{"compound": "YGe", "space_group": "P63/mmc", "system": "started as wurtzite", "method": "DFT (PBEsol)", "mean density of states in a window of roughly ±0.2 eV centred on E_F [states/eV per atom]": 1.244, "mean magnitude of the group velocity on the Fermi surface [10⁵ m/s]": 2.716, "total energy with respect to the Cmcm structure [meV/atom]": 668.6}
{"compound": "Pb2ZnNSb", "space_group": "P21/m", "method": "DFT (PBEsol)", "first-shell ⟨d⟩ at the Pb site [Å]": 2.649}
{"compound": "La4O4S3Se", "space_group": "Cm, no. 8", "system": "external pressure of 6 GPa", "method": "r2SCAN meta-GGA", "computed bandgap energy [eV]": 1.54}
{"compound": "AlBe2CuTe4", "space_group": "I-42m, no. 121", "method": "DFT (PBEsol)", "V/N [Å^3/atom]": 24.5}